reaction Al(CH3)(Cp)* → Al(Cp)* + CH3* on Al/Ir-terminated IrAl(110) by harmonic transition-state theory on r2SCAN+rVV10//rev-vdW-DF2 (remark: the same calculation in rev-vdW-DF2 missed its lab check on barriers) → log10 of the forward rate constant in s⁻¹ (200 °C) -5.4, log10 of the forward rate constant in s⁻¹ (300 °C) -2.3, log10 of the forward rate constant in s⁻¹ (400 °C) 0.0, log10 of the backward rate constant in s⁻¹ (300 °C, per site at unit coverages) 1.6
dissociation of adsorbed CH2CNHCH2 into adsorbed CH2CNHCH and H on Ru(0001) by harmonic transition-state theory on r2SCAN+rVV10//rev-vdW-DF2 (remark: the same calculation in rev-vdW-DF2 missed its lab check on barriers) → log10 of the forward rate constant in s⁻¹ (200 °C) 10.1, log10 of the forward rate constant in s⁻¹ (300 °C) 10.7, log10 of the forward rate constant in s⁻¹ (400 °C) 11.1, log10 of the backward rate constant in s⁻¹ (300 °C, per site at unit coverages) 7.7